Formula	Case	Method	Remark	Base-10 logarithm of the first-order rate constant in s⁻¹ for reaction of the adsorbed reactant at 25 °C	Base-10 logarithm of the first-order rate constant in s⁻¹ for reaction of the adsorbed reactant at 250 °C	Base-10 logarithm of the first-order rate constant in s⁻¹ for reaction of the adsorbed reactant at 600 °C
(10-10) face of α-quartz SiO2 carrying 7.6 vicinal silanol groups per nm²	etch step (*O)2Si(OH)2 + H2O(g) + H2O(g) → (*O)Si(OH)3 + *OH + H2O(g) (H2O breaking the Si-O back bond, with a second H2O as the proton's relay; once the site has reacted with 1 H2O), cell area 1.31 nm²	transition-state theory on RPBE//r²SCAN+rVV10	r2SCAN+rVV10 missed its lab check on barriers; a higher saddle may lie on the way	-19.6	-6.5	0.3